## S2Sc3 in R-3m, #166
DFT-r2SCAN results
bulk modulus: 87.1 GPa

## TiTe in Pnma
DFT-r2SCAN results
nearest-neighbour Ti–Te distance: 2.76 Å

## SbP2O7 in P21/c
DFT-r2SCAN results
C11: 121 GPa
C12: 26.2 GPa
C13: 18.6 GPa
C22: 82.2 GPa
C23: 10.1 GPa
C33: 137 GPa

## AcCs4Se8U3 in R-3m, #166
r2SCAN+rVV10 results
average Bader volume of Cs: 38.9 Å3
average Bader volume of Ac: 25.9 Å3
average Bader volume of U: 23.5 Å3
average Bader volume of Se: 39.1 Å3

## Au2Mg8Pd in Immm, #71
DFT-r2SCAN results
average Bader volume of Mg: 7.4 Å3
average Bader volume of Pd: 52.0 Å3
average Bader volume of Au: 49.2 Å3

## C3HfTi2 in P-3m1, #164
DFT-r2SCAN results
C_abs/V of a small sphere in water (400–700 nm): 13 μm²/μm³
C_abs/V of a small sphere in water (700–1350 nm): 6.2 μm²/μm³

## Ca5Ge3H in I4/mcm, #140
DFT-r2SCAN results
net magnetization: 0.10 μB/atom

## C24H18CuN2O8 in P-1, #2
DFT-HSE06 results
theoretical E_g^dir: 2.37 eV

## La4PdPt3 in Pmm2
DFT-r2SCAN results
lightness (L*): 71
a* coordinate in CIELAB color space: 4
colour coordinate b*: -2
colour coordinate C* (CIELAB): 5

## Fe8VY3 in R3m, #160
DFT-r2SCAN results
remark: metallic, and in good metals electrons carry most of the heat
Pugh's ratio B/G: 1.73
longitudinal sound velocity: 5.30 km s⁻¹
shear-wave speed c_s: 3.03 km s⁻¹
Debye-averaged speed of sound: 3.37 km s⁻¹
Debye temperature: 399 K
amorphous limit of the lattice thermal conductivity: 1.0 W m-1 K-1

## Mg2SnZr in P4/mmm, #123
DFT-r2SCAN results
product of resistivity and electron mean free path along the least favourable axis: 24.8 ×10⁻¹⁶ Ω m²

## K2CrZr2S6 in C2/m
DFT-r2SCAN results
net magnetization: 0.00 μB/atom